Calculated properties

| compound | functional | remark | result |
|---|---|---|---|
| SrMnO3(100) grown on Ba4As2O(001) | r²SCAN+rVV10 | - | work per unit area to separate the interface into two free surfaces 1.93 J/m^2; minimum interfacial distance 2.56 Å; potential step due to the interface dipole 2.57 eV |
| P2O5(100) grown on KCl(110) | r²SCAN+rVV10 | - | work per unit area to separate the interface into two free surfaces 0.128 J/m^2; minimum interfacial distance 2.66 Å; potential step due to the interface dipole 0.177 eV |
| YRh2(100) grown on WO3(001) | r²SCAN+rVV10 | this method failed a lab check: work of separation | work per unit area to separate the interface into two free surfaces 2.90 J/m^2 |
| BaHBr(101) grown on MoSe2(0001) | r²SCAN+rVV10 | - | work per unit area to separate the interface into two free surfaces 0.211 J/m^2; minimum interfacial distance 3.32 Å; potential step due to the interface dipole 0.161 eV |
| Fm-3m BaS(100) on P21/c La2Si2O7(100) | r²SCAN+rVV10 | - | work per unit area to separate the interface into two free surfaces 0.477 J/m^2; minimum interfacial distance 2.63 Å; potential step due to the interface dipole 0.972 eV |
| Ti(0001) grown on Ti3AlC(111) | r²SCAN+rVV10 | - | work per unit area to separate the interface into two free surfaces 5.66 J/m^2; minimum interfacial distance 2.09 Å; contact potential difference V_CPD -0.757 eV |
| RbBr(100) grown on Si(100) | r²SCAN+rVV10 | - | work per unit area to separate the interface into two free surfaces 0.259 J/m^2; minimum interfacial distance 2.41 Å; potential step due to the interface dipole -1.40 eV |
| Cu3Au(111) on Sn-ended Zr2SnC(0001) (211 MAX structure) | r²SCAN+rVV10 | - | reversible work per unit area to separate the interface into two free surfaces 2.30 J/m^2; work of adhesion (limited to the metal's work of cohesion) 2.30 J/m^2; Young contact angle θY 65.5 °; equilibrium interfacial distance d0 2.34 Å |
| HgCdTe2(001) [zincblende (100)] grown on TiO2(100) [P42/mnm] | r²SCAN+rVV10 | - | work per unit area to separate the interface into two free surfaces 0.368 J/m^2; minimum interfacial distance 2.85 Å; potential step due to the interface dipole -0.672 eV |
| ScB12(110) grown on LuNiSb(110) | r²SCAN+rVV10 | this method failed a lab check: work of separation | work per unit area to separate the interface into two free surfaces 2.71 J/m^2 |
| Ta2N(10-10) grown on BaBr2(001) | r²SCAN+rVV10 | this method failed a lab check: work of separation | work per unit area to separate the interface into two free surfaces 0.837 J/m^2 |
| Ni5Ge3(001) grown on hexagonal GaN(10-10) | r²SCAN+rVV10 | this method failed a lab check: work of separation | work per unit area to separate the interface into two free surfaces 2.26 J/m^2 |
| InSb(110) grown on NaCl(100) | r²SCAN+rVV10 | - | work per unit area to separate the interface into two free surfaces 0.172 J/m^2; minimum interfacial distance 3.32 Å; potential step due to the interface dipole 0.0656 eV |
| Pd4Se(110) grown on TiAl(101) | r²SCAN+rVV10 | - | work per unit area to separate the interface into two free surfaces 4.71 J/m^2; minimum interfacial distance 2.52 Å; contact potential difference V_CPD 0.300 eV |
| AgGaS2(101) grown on InGaAs2(100) [zincblende (110)], fit 4 | r²SCAN+rVV10 | - | work per unit area to separate the interface into two free surfaces 0.861 J/m^2; minimum interfacial distance 2.47 Å; potential step due to the interface dipole 0.453 eV |
| I4/mmm La2O2Te(103) on P63/mmc BaAgP(0001) | r²SCAN+rVV10 | - | work per unit area to separate the interface into two free surfaces 0.390 J/m^2; minimum interfacial distance 2.76 Å; potential step due to the interface dipole 0.340 eV |